First-principles data

DFT (PBEsol) gives a neutral As monovacancy (site 2 of 4) in triclinic Ga₅Al₂As₄Sb₃ in P1 (42-atom host supercell, chemical potentials taken from the elemental phases) (remark: doubtful) a formation energy of 2.88 eV.

hybrid DFT (HSE06) gives rhombohedral Ta₅Mo₂ in R3̄m a bulk modulus of 221 GPa.

DFT (PBEsol) predicts that Ir incorporated on the Cu sublattice in cubic Cu₃AsS₄ in P4̄3m (1 in every 12 substituted) has a substitution energy of 1.22 eV.

DFT (PBEsol) predicts that LaPt2Ni in C2/m has a density of states within about 0.4 eV of the Fermi level of 0.773 states/eV per atom, a spin polarisation near the Fermi level of -4.49 % and a largest spin moment on one atom of 0.162 μB.

DFT (r2SCAN) predicts that a neutral Ga monovacancy (site 2 of 4) in orthorhombic Ga₄Al₃As₇ in Imm2 (28-atom host supercell, chemical potentials taken from the elemental phases) (remark: doubtful: it includes the strain energy of another functional's geometry) has a formation energy of 3.95 eV.

DFT (r2SCAN) gives a two-dimensional (2D) nanosheet of O3-cobalt dioxide (number of layers: 4) a density of states within about 0.2 eV of the Fermi level of 0.643 states/eV per atom, a spin polarisation near the Fermi level of -98.81 % and a largest spin moment on one atom of 0.703 μB.

DFT (PBEsol) predicts that In substituting for Cr in CrWN2 in Cm (1 in 8) has a substitution energy of 3.35 eV.

DFT (r2SCAN) predicts that the (110) surface plane of orthorhombic MnFe₃Co in Imm2 (d_slab = 4.0 Å) (remark: doubtful) has a work function of 4.86 eV.